First-principles data

BiAsTeSe2 in R3m by r2SCAN+rVV10 => electron DOS effective mass 0.14 m_0, Nc at 300 K 1.3e+18 per cm³, energy separation between the two lowest conduction bands 0.62 eV, hole effective mass 0.32 m_0, density-of-states mass md* for holes 0.32 m_0, effective DOS Nv (T = 300 K) 4.5e+18 per cm³